Simulation summary

tetragonal zirconia, Ta$_\text{Zr}$ center, 25% Ta by DFT-LDA (remark: doubtful: the moment doesn't fit the electron count, so bands are partly filled on this k-mesh) => total magnetization of the cell 0.767 μ_B, largest atomic spin magnetic moment 0.239 μ_B
O$_{7}$ScSi$_{2}$Y (space group C2), Sb$_\text{Si}$ center, 1 in 6 by r2SCAN meta-GGA => total magnetization of the cell 1 μ_B, largest atomic spin magnetic moment 0.223 μ_B
n = 2 Ruddlesden–Popper O$_{7}$Sr$_{3}$Ti$_{2}$, N$_\text{O}$ center (site 3 of 3), 14.3% N by LAK => total magnetization of the cell 1 μ_B, largest atomic spin magnetic moment 0.583 μ_B
β-cristobalite silica (space group I$\bar{4}$2d), v$_\text{Si}^{×}$ center, 24-atom cell by DFT (PBEsol) => total magnetization of the cell 3.999 μ_B, largest atomic spin magnetic moment 0.719 μ_B
MgGeO$_{3}$ (magnesium metagermanate) (space group C2/m), In$_\text{Ge}$ center, 25% In by PBE+D3(BJ) => total magnetization of the cell 1 μ_B, largest atomic spin magnetic moment 0.349 μ_B
corundum-type rhodium(III) oxide, Pt$_\text{Rh}$ center, 1 in 16 by vdW-DF-cx (remark: doubtful) => total magnetization of the cell 0.291 μ_B, largest atomic spin magnetic moment 0.069 μ_B
Al$_{6}$GaN$_{7}$ (space group R3m), Hg$_\text{Al}$ center (site 4 of 6), 5.56% Hg by DFT-LDA (remark: doubtful: the moment doesn't fit the electron count, so bands are partly filled on this k-mesh) => total magnetization of the cell 0.797 μ_B, largest atomic spin magnetic moment 0.181 μ_B
K$_{2}$NbO$_{6}$Ta (space group Fm$\bar{3}$m), v$_\text{O}^{×}$ center, 30-atom cell by DFT (PBE) (remark: doubtful: the moment doesn't fit the electron count, so bands are partly filled on this k-mesh) => total magnetization of the cell 1.023 μ_B, largest atomic spin magnetic moment 0.401 μ_B
Mg$_{3}$S$_{5}$SeZn$_{3}$ (space group P3m1), v$_\text{Zn}^{×}$ center (site 2 of 3), 48-atom cell by r2SCAN+rVV10 (remark: doubtful: the moment doesn't fit the electron count, so bands are partly filled on this k-mesh) => total magnetization of the cell 1.745 μ_B, largest atomic spin magnetic moment 0.298 μ_B
ordered Ga$_{0.8}$Al$_{0.2}$P (space group Imm2), v$_\text{Ga}^{×}$ center (site 2 of 2), 30-atom cell by DFT (PBEsol) (remark: doubtful) => total magnetization of the cell 0.157 μ_B, largest atomic spin magnetic moment 0.029 μ_B
ordered Zr$_{0.75}$Ti$_{0.25}$O$_{2}$ (space group I$\bar{4}$2m), Nb$_\text{Zr}$ center (8-fold site), 1 in 12 by r2SCAN meta-GGA => total magnetization of the cell 0.999 μ_B
Al$_{2}$InN$_{3}$ (space group P6$_{3}$mc), C$_\text{N}$ center (next to 1 Al and 3 In), 1 in 18 by DFT (PBE) (remark: doubtful) => total magnetization of the cell 0.120 μ_B, largest atomic spin magnetic moment 0.045 μ_B
ordered Ta$_{0.5}$Nb$_{0.5}$Co$_{2}$ (space group F$\bar{4}$3m), v$_\text{Nb}^{×}$ center, 24-atom cell by DFT (PBEsol) (remark: doubtful) => total magnetization of the cell 4.771 μ_B, largest atomic spin magnetic moment 0.395 μ_B
half-Heusler BiGdPt, O$_\text{i}^{×}$ center, 24-atom cell by r2SCAN meta-GGA (remark: doubtful) => total magnetization of the cell 56.66 μ_B, largest atomic spin magnetic moment 7.034 μ_B
HfS$_{3}$ (hafnium trisulfide), As$_\text{S}$ center (4-fold site) in a sheet, 4.17% As by DFT (PBEsol) (remark: doubtful: the moment doesn't fit the electron count, so bands are partly filled on this k-mesh) => total magnetization of the cell 0.556 μ_B, largest atomic spin magnetic moment 0.096 μ_B
MoO3-II (space group P21/m), neutral O vacancy (site 2 of 3), 32-atom cell by rVV10 (remark: doubtful) => total magnetization of the cell 0.409 μ_B, largest atomic spin magnetic moment 0.041 μ_B
O$_{8}$ScTa$_{2}$Y (space group P2), Y$_\text{i}^{×}$ center, 24-atom cell by DFT (PBEsol) => total magnetization of the cell 1.001 μ_B, largest atomic spin magnetic moment 0.308 μ_B
montroydite (HgO) (space group Pnma), Cu substituting for Hg, 1 in 16 by r2SCAN+D4 => total magnetization of the cell 1 μ_B, largest atomic spin magnetic moment 0.614 μ_B
AlAsIn$_{2}$Sb$_{2}$ (space group P3m1), Cd$_\text{In}$ center (next to 3 As and 1 Sb), 25% Cd by HSE06 hybrid DFT (remark: doubtful) => total magnetization of the cell 0.500 μ_B, largest atomic spin magnetic moment 0.140 μ_B
B$_{6}$N$_{5}$P (space group R3), v$_\text{B}^{×}$ center (site 4 of 4), 48-atom cell by DFT (PBEsol) (remark: doubtful: the moment doesn't fit the electron count, so bands are partly filled on this k-mesh) => total magnetization of the cell 2.377 μ_B, largest atomic spin magnetic moment 0.263 μ_B
monoclinic aluminum niobate (space group C2/m), N$_\text{O}$ center (site 2 of 4), 1 in 32 by r2SCAN meta-GGA (remark: doubtful: the cell isn't fully relaxed) => total magnetization of the cell 1 μ_B, largest atomic spin magnetic moment 0.586 μ_B
monoclinic sodium hydroxide (space group P2$_{1}$/m), Sr$_\text{Na}$ center, 1 in 16 by DFT (PBE) (remark: doubtful) => total magnetization of the cell 0.092 μ_B, largest atomic spin magnetic moment 0.002 μ_B
ordered In$_{0.5}$Ga$_{0.5}$P (space group Cm), v$_\text{Ga}^{×}$ center (site 1 of 3), 36-atom cell by DFT-LDA (remark: doubtful) => total magnetization of the cell 0.001 μ_B, largest atomic spin magnetic moment 0.000 μ_B
β-silicon nitride, C$_\text{N}$ center (site 1 of 2), 1 in 24 by DFT-LDA => total magnetization of the cell 1 μ_B, largest atomic spin magnetic moment 0.340 μ_B
ordered GaP$_{0.25}$As$_{0.75}$ (space group I$\bar{4}$2m), v$_\text{P}^{×}$ center, 32-atom cell by r2SCAN meta-GGA (remark: doubtful: the moment doesn't fit the electron count, so bands are partly filled on this k-mesh) => total magnetization of the cell 0.852 μ_B, largest atomic spin magnetic moment 0.074 μ_B
Al3AsSb2 (space group P3m1), Se substituting for Sb (site 3 of 4), 1 in 12 by PBE+D3(BJ) (remark: doubtful) => total magnetization of the cell 0.000 μ_B, largest atomic spin magnetic moment 0.000 μ_B
Al$_{3}$Ga$_{2}$InN$_{6}$ (space group P1), v$_\text{N}^{×}$ center (site 1 of 6), 24-atom cell by DFT (PBEsol) (remark: doubtful: it relaxed to a cell whose proportions differ from the given one's by over 8%) => total magnetization of the cell 0.287 μ_B, largest atomic spin magnetic moment 0.062 μ_B
Ga$_{3}$Hf$_{3}$Ti$_{2}$ (space group P6$_{3}$/mcm), Hf$_\text{Ti}^{×}$ center, 32-atom cell by r2SCAN meta-GGA (remark: doubtful) => total magnetization of the cell 6.355 μ_B, largest atomic spin magnetic moment 0.582 μ_B
BeO (beryllium oxide) (space group P4$_{2}$/mnm), v$_\text{Be}^{×}$ center, 32-atom cell by r2SCAN+rVV10 => total magnetization of the cell 2 μ_B, largest atomic spin magnetic moment 0.403 μ_B
O3-type sodium chromium disulfide, v$_\text{Na}^{×}$ center, 28-atom cell by r2SCAN meta-GGA => total magnetization of the cell 20 μ_B, largest atomic spin magnetic moment 2.792 μ_B
InGa5N6 (space group P3m1), C substituting for N (site 2 of 6), 16.7% C by HSE06+D3(BJ) (remark: doubtful) => total magnetization of the cell 0.280 μ_B, largest atomic spin magnetic moment 0.121 μ_B
Si2GeN4 (space group P21/m), O substituting for N (site 4 of 4), 1 in 16 by r2SCAN meta-GGA => total magnetization of the cell 1 μ_B, largest atomic spin magnetic moment 0.364 μ_B